HSE06@PBE gives GeSiO4 (P-421m) a computed band gap Eg of 4.96 eV.
DFT (PBEsol) gives anti-ThCr2Si2-type Dy2BiO2 (at 2.5 gigapascals) a computed band gap Eg of 0.00 eV. Experimentally, Dy2BiO2 (ThCr2Si2 type, I4/mmm) at ambient pressure has a band gap of 0 eV (a metal, no gap).
HISS gives Ti6NiIn (Pm-3) (at 1.5 gigapascals) a computed band gap Eg of 0.00 eV.
DFT (r2SCAN) predicts that Hf4AuGeC2 (P-6m2) (-1.5% biaxial strain parallel to (0001)) has a computed band gap Eg of 0.00 eV.
vdW-DF-C09 gives CuFeBi (P4/nmm) a computed band gap Eg of 0.00 eV.
M05-2X gives ZnSnSe3 (R-3) a computed band gap Eg of 3.54 eV.
hybrid DFT (HSE06) gives Ba3Zr2O7 (Immm) (in the unit cell of Ba3Ti2O7) a computed band gap Eg of 4.99 eV.
DFT (PBEsol) gives RbMgAgTe2 (I-4m2) a computed band gap Eg of 1.47 eV.